gas-phase dissociative electron attachment e⁻ + MgCl(NHMe) → Mg(NHMe)⁻ + Cl; ωB97M-V//ωB97X-D3(BJ) (remark: not checked against measurements); thermochemical threshold at 0 K 3.81 eV
the gas-phase dissociative ionization e⁻ + SnO(OH) → SnO⁺ + OH + 2 e⁻; PBE0-D3(BJ)//ωB97X-D3(BJ) (remark: not checked against measurements); thermochemical threshold at 0 K 11.42 eV
gas-phase dissociative electron attachment e⁻ + Hf(NMe2)(OEt) → Hf(OEt) + NMe2⁻; ωB97M-V//ωB97X-D3(BJ) (remark: not checked against measurements); thermochemical threshold at 0 K 3.35 eV
the gas-phase ion-pair formation e⁻ + Si(OMe)2(OtBu) → Si(OMe)2⁺ + OtBu⁻ + e⁻; r2SCAN-D4//ωB97X-D3(BJ) (remark: not checked against measurements); thermochemical threshold at 0 K 9.55 eV